Computed values

Sr$_{5}$V$_{4}$O$_{15}$ (space group P$\bar{3}$m1)
functional: DFT (r2SCAN)
remark: doubtful: two programs disagree under PBEsol
formation energy: -3.02 eV per atom

CoAl (space group P2$_{1}$3), (001) surface plane, 9.1 Å film
functional: PET-OMat-S (machine-learned potential)
surface energy: 1.97 J/m²

Ag$_{2}$Ga$_{2}$Se$_{3}$Te (space group C2), S incorporated on the Se sublattice ($\mathrm{S_{Se}}$) (site 1 of 2), 1 in 12
functional: hybrid DFT (HSE06)
calculated widest gap near the Fermi level: 1.373 eV
calculated gap between filled and empty levels: 1.373 eV

CuBC$_{4}$N$_{4}$ (space group P$\bar{4}$3m)
functional: r2SCAN0
calculated widest gap near the Fermi level: 5.777 eV
calculated gap between filled and empty levels: 5.777 eV